First-principles data

[r2SCAN+D3(BJ)] wurtzite AlAs in P63mc: computed widest gap near the Fermi level = 2.121 eV, computed gap between filled and empty levels = 2.121 eV [measured: AlAs (zinc blende, F-43m): band gap = 2.15 eV (300 K, indirect)]
[PW91] delafossite CuRhO2 in R-3m, (11-20) surface, 9.2 Å film (remark: doubtful: it includes the strain energy of another functional's geometry): surface energy = 1.40 J/m2
[PBEsol+D3(BJ)] hcp Cu in P63/mmc, (10-11) surface, 5.9 Å film: work function = 4.76 eV [measured: Cu (phase not stated): work function = 4.48 eV (mean of literature values, surface cleanliness less certain)]
[r2SCAN+rVV10] ZrCl3 in P6_3/mcm, Hf_Zr defect, on 1 of 6 sublattice sites (remark: doubtful): density of states within about 0.4 eV of the Fermi level = 0.222 states/eV per atom
[DFT-PBEsol] SnGeSb2Te5 in Cm: computed gap between filled and empty levels = 0.000 eV
[PET-OMat-S+D3(BJ) (machine-learned potential)] ordered InSe0.5S0.5 in P6_3mc: volume = 27.9 Å³/atom
[HSEsol] ordered AlP0.6Sb0.4 in I-4m2, V_Sb^{×} defect, 30-atom host supercell (remark: doubtful: the moment doesn't fit the electron count, so bands are partly filled on this k-mesh): computed widest gap near the Fermi level = 0.548 eV, computed gap between filled and empty levels = 0.000 eV, net spin moment of the cell = 0.750 μB, largest spin moment on one atom = 0.034 μB
[DFT-PBEsol] FeTi2P2Cl2 in Cm (remark: doubtful): shortest distance between two atoms = 2.132 Å